DFT results

Q: What does r2SCAN meta-GGA give for HfFeGe [P-62m] (remark: doubtful)?
A: The degree of spin polarisation around E_F is -63.57 % and the largest on-site spin moment is 2.285 Bohr magnetons.